Within rev-vdW-DF2, the reaction SiICH2CHCH2* → SiCH2CHCH2* + I* on Ni/Si-terminated NiSi(111) (remark: not checked against measurements; the surface itself rearranges; a pose that displaces a surface atom is lower) is found to have a ΔE_rxn (species adsorbed separately) of -0.22 eV.
Within optB88-vdW//rev-vdW-DF2, the reaction SiHBr2* → SiHBr* + Br* on Si-terminated ZrSi2(021) (axes c < a < b) (remark: not checked against measurements) is found to have a ΔE_rxn (species adsorbed separately) of -0.68 eV.
the elementary step CCC(C)CCHCO* + * → CHCC(C)CC* + CO* on Ru(101̄1) was studied in optB88-vdW//rev-vdW-DF2 (remark: not checked against measurements), where its ΔE_rxn (species adsorbed separately) equals -0.67 eV.
The reaction SiCl3* + H* → SiCl2* + HCl(g) (elimination from an adsorbed fragment; the group's Cl leaves with the other site's H) at neighbouring atoms of two dimers in one row (Si-SiCl3 and Si-H) on hydrogen-passivated (2×1) reconstruction of the silicon (001) surface, outside the reaction site (slab model with a 2.36 nm² lateral cell) was studied in HSE06-D3(BJ)//r2SCAN+rVV10 (remark: not checked against measurements), where its reaction energy including product desorption, at the best site found equals 2.10 eV.
the elementary step CHCHCHCCCHO* + * → CHCCCHO* + C₂H₂* on Mo(110) was studied in RPBE//rev-vdW-DF2 (remark: not checked against measurements), where its ΔE_rxn (species adsorbed separately) equals -0.95 eV.
Within ωB97M-V//r2SCAN+rVV10, the reaction Mo(cht)(CO)3 → Mo(cht)(CO)2* + CO (Mo(cht)(CO)3 = tricarbonyl(cycloheptatriene)molybdenum) on β-Si3N4(0001) with 6.0 OH and 6.0 NH per nm² (1.50 nm² cell) (remark: not checked against measurements; the slab has a lower form) is found to have a ΔE_rxn (separated reactants → adsorbed products) of 0.06 eV, a net reaction energy with reactants and products at infinite separation of 0.26 eV and a product desorption energy of 0.20 eV.
The reaction Ru(tmm)(CO)3 → Ru(tmm)(CO)2* + CO* (Ru(tmm)(CO)3 = tricarbonyl(trimethylenemethane)ruthenium) at a full inhibitor layer of benzotriazole (bound by benzotriazole → C6H4N3* + ½ H2; 5.0 per nm²), less one molecule per cell, on bare TiN(100) (1.78 nm² cell) was studied in r2SCAN+rVV10 (remark: not checked against measurements), where its ΔE_rxn (separated reactants → adsorbed products) equals 1.41 eV.
Within optB88-vdW//r2SCAN+rVV10, the reaction O-H* + Ta(NtBu)(NMe2)3 → O-Ta(NHtBu)(NMe2)3* (Ta(NtBu)(NMe2)3 = (tert-butylimido)tris(dimethylamido)tantalum) on methylated amorphous SiO2 (a model of SiOCH), with 2.8 Si-CH3 and 1.4 OH per nm² (1.45 nm² cell) (remark: not checked against measurements; one patch of a glass that a learned potential made; the slab may have a lower form) is found to have a ΔE_rxn (separated reactants → adsorbed products) of -2.24 eV.
The reaction H* + Cl* → HCl(g) (recombinative desorption) at neighbouring atoms of two dimers in one row (Si-H and Ge-Cl) on hydrogen-passivated (2×1) reconstruction of the silicon (001) surface, outside the reaction site (slab model with a 2.36 nm² lateral cell) was studied in HSE06-D3(BJ)//r2SCAN+rVV10 (remark: not checked against measurements), where its E_rxn to fully separated products equals 2.70 eV, its ΔEr to the adsorbed product state, prior to desorption equals 2.62 eV and its E_des of the gaseous product equals 0.08 eV.
the reaction Rh(hfac)(CO)2* + O* → Rh(hfac)(CO)* + CO2* on Rh(211) (hfac: hexafluoroacetylacetonate) was studied in optB88-vdW//rev-vdW-DF2 (remark: this method puts whole depositions too far uphill), where its ΔE_rxn (species adsorbed separately) equals 0.23 eV.
Within optB88-vdW//r2SCAN+rVV10, the reaction GeH4 → GeH3* + H* on amorphous Al2O3 with 7.2 OH per nm² (1.11 nm² cell) (remark: not checked against measurements; one patch of a glass that a learned potential made; the slab has a lower form) is found to have a ΔE_rxn (separated reactants → adsorbed products) of 0.64 eV.
the elementary step CHCCH* + * → CHC* + CH* on Ir(111) was studied in r2SCAN+rVV10//rev-vdW-DF2 (remark: not checked against measurements), where its ΔE_rxn (species adsorbed separately) equals -0.21 eV.
Al–ligand bond cleavage in adsorbed Al(CH₃CH(CH₂)CH₃)3Cl yielding surface-bound Al(CH₃CH(CH₂)CH₃)2Cl and CH₃CH(CH₂)CH₃ fragments on Al-terminated Al₃Ta(110) was studied in RPBE//rev-vdW-DF2 (remark: this method puts whole depositions too far uphill; a pose with a barely broken bond is lower), where its ΔE_rxn (species adsorbed separately) equals -0.34 eV.
Within r2SCAN+rVV10//rev-vdW-DF2, the reaction Mo(Cp)* + H* → Mo* + CpH* on Si-terminated Mo3Si(110) (remark: this method puts whole depositions too far uphill) is found to have a ΔE_rxn (species adsorbed separately) of 1.87 eV.
The reaction Hf(NEtMe)4 → C12H31HfN4* + H* (by C-H scission; Hf(NEtMe)4 = tetrakis(ethylmethylamido)hafnium) at a full inhibitor layer of bis(dimethylamino)dimethylsilane (bound by SiMe2(NMe2)2 → SiC4H12N* + C2H6N*; 1.3 per nm²) on pristine W(110) (1.48 nm² of surface per supercell) was studied in optB88-vdW//r2SCAN+rVV10 (remark: not checked against measurements; a product has no bond to the surface, and might desorb), where its ΔE_rxn (separated reactants → adsorbed products) equals -0.12 eV.
Within rev-vdW-DF2, amidinate ligand transfer to the Al/Rh-terminated RhAl(110) surface (AlH₂(Me-amd)* → AlH₂* + Me-amd*) (Me-amd: N,N'-dimethylacetamidinate) (remark: this method puts whole depositions too far uphill) is found to have a ΔE_rxn (species adsorbed separately) of 0.98 eV.
the reaction cyclo[CH(Si)CHCHCHCH]* → (Cp)* + Si* on Si-terminated TaSi2(10-12) was studied in r2SCAN+rVV10//rev-vdW-DF2 (remark: not checked against measurements), where its ΔE_rxn (species adsorbed separately) equals 0.28 eV.
The reaction O-H* + Ru(EtCp)2 → O-Ru(EtCp)* + EtCpH (Ru(EtCp)2 = bis(ethylcyclopentadienyl)ruthenium) at a full inhibitor layer of bis(dimethylamino)dimethylsilane (bound by SiMe2(NMe2)2 + H* → SiC4H12N* + C2H7N; 1.7 per nm²) on a-HfO₂ (6.7 OH/nm²) (1.19 nm² of surface per supercell) was studied in HSE06-D3(BJ)//r2SCAN+rVV10 (remark: not checked against measurements; a surface atom is drawn up, over an unknown barrier; one patch of a glass that a learned potential made), where its ΔE_rxn (separated reactants → adsorbed products) equals 2.63 eV.
Within r2SCAN+rVV10//rev-vdW-DF2, the reaction CH3N(CH3)CH2C(CH2)O* → CH3N(CH3)CHC(CH2)O* + H* on Ni-terminated δ-Ni2Si(100) (axes b < a < c) (remark: not checked against measurements) is found to have a ΔE_rxn (species adsorbed separately) of 0.44 eV.
The reaction Sc-O + H2O → Sc-OH + H-O of one molecule with one Sc-O bond in Sc₂O₃ in the amorphous state (arithmetic mean across 3 typical bonds) was studied in r2SCAN+rVV10 (remark: this method missed its lab check on reaction energies; a learned potential made the glass; the search is unsure in glasses with a metal; many such bonds gave no path; at some sites the attacked bond doesn't fully break), where its reaction energy relative to the gas-phase molecule and the pristine glass (negative = exothermic) equals 1.08 eV.
bond cleavage in adsorbed CH₂NH yielding CHNH* + H* on the Mo/Si termination of tetragonal MoSi₂(110) was studied in RPBE//rev-vdW-DF2 (remark: not checked against measurements), where its ΔE_rxn (species adsorbed separately) equals -0.01 eV.
cleavage of hydrogen from surface-bound CHNH₂, with CNH₂ and H both staying adsorbed, on NiSi₂(111) terminated by silicon was studied in r2SCAN+rVV10//rev-vdW-DF2 (remark: not checked against measurements), where its ΔE_rxn (species adsorbed separately) equals 0.84 eV.
Within optB88-vdW//rev-vdW-DF2, Al(C₂H₅)Cl* dissociation to Al(C₂H₅)* + Cl* on the IrAl(110) surface exposing both Al and Ir (remark: this method puts whole depositions too far uphill) is found to have a ΔE_rxn (species adsorbed separately) of 0.21 eV.
Within HSE06-D3(BJ)//r2SCAN+rVV10, the reaction H(g) + NH2* → NH* + H2(g) (abstraction by a radical) at a surface Si atom at a step's edge on otherwise H-covered 4H-SiC(000-1) with bilayer steps (a neighbouring Si bears H, 2.62 nm² cell) (remark: not checked against measurements) is found to have a net reaction energy including product desorption, from separated reactants to separated products of 0.34 eV.